DFT-r2SCAN gives Cu<sub>6</sub>In<sub>2</sub>BiSb (space group #187) a crystallographic density D<sub>x</sub> of 8.716 g cm⁻³, an average nearest-neighbor distance ⟨d<sub>NN</sub>⟩ of 2.554 Å, a lattice parameter a of 4.429 Å, a c-axis lattice parameter of 10.56 Å and a mean bond length between the Cu site and its 11 nearest neighbours of 2.817 Å.
DFT-r2SCAN predicts that CsCoS<sub>2</sub> (space group #160) has a crystallographic density D<sub>x</sub> of 5.110 g cm⁻³, an average nearest-neighbor distance ⟨d<sub>NN</sub>⟩ of 2.587 Å, a lattice parameter a of 3.569 Å, a c-axis lattice parameter of 22.62 Å and a mean bond length between the Co site and its 6 nearest neighbours of 2.337 Å.
DFT-PBEsol gives Ir<sub>2</sub>Ag<sub>3</sub>Cu<sub>2</sub> (space group #12) a crystallographic density D<sub>x</sub> of 13.69 g cm⁻³, an average nearest-neighbor distance ⟨d<sub>NN</sub>⟩ of 2.597 Å, a lattice parameter a of 8.635 Å, a b of 3.924 Å, a c-axis lattice parameter of 6.028 Å and an angle β between the conventional lattice vectors a and c of 97.30 °.
DFT-PBEsol predicts that NaMgSbI6 (space group P312) has a crystallographic density D<sub>x</sub> of 4.540 g cm⁻³, an average nearest-neighbor distance ⟨d<sub>NN</sub>⟩ of 2.948 Å, a lattice parameter a of 7.476 Å, a c-axis lattice parameter of 7.032 Å and a mean bond length between the Sb site and its 6 nearest neighbours of 3.011 Å.